Calculated properties

Calculations on Al2CTi6 [P4/mmm, no. 123] (in the Ti6Ga2C lattice) with HISS yield a DOS within ~0.2 eV of EF of 0.556 states/eV per atom.
With LDA, we obtain for S2SnSr [R-3m, no. 166] a min. optical phonon freq. at Γ (imag. as negative) of 72.76 cm^-1.
With MS-B86bl, we obtain for FePd3Zn2 [P4/mmm, no. 123] a net magnetic moment μ of 0.6 Bohr magnetons per atom.
With r²SCAN+D3(BJ), we obtain for F2O6P2Te [P-3, no. 147] (+0.5% isotropic strain within the (0001) plane) an energy relative to the unstrained structure of 0.107 meV/atom and a mean in-plane stress σ∥ (positive = tensile) of 0.240 GPa.